Computed values

According to r2SCAN meta-GGA, Ag$_2$MgGeS$_4$ [I$\bar{4}$] (remark: signs depend on the cell's orientation) has a second-harmonic coefficient (d14) of 10.1 pm/V and a second-harmonic coefficient (d31) of -4.05 pm/V. At the HSE06+SOC level, electrons in RbSn2Br5 [I4/mcm] shows a highest power factor over relaxation time (with a coefficient of at least 100 microvolt per K, 600 K) of 14 ×10¹⁰ W/(m K² s). According to r2SCAN+U and HSE06, La$_2$CoGeO$_6$ [P2$_1$/c] has an electronic permittivity of 4.43, an ionic permittivity of 18.4, a refractive index of 2.10, a birefringence of 0.027, a reflectance below the gap of 0.127 and an electronic polarisability of 15.3 Å³ per formula unit. According to r2SCAN meta-GGA, Ba$_2$RuO$_2$Se$_2$ [C2/m] (temperature: 600 K) has a cubic forces at classical thermal displacements percent of harmonic of 30, a four phonon percent of heat carrying phonons scattering of 13 and a tunnelling percent of conductivity of 6.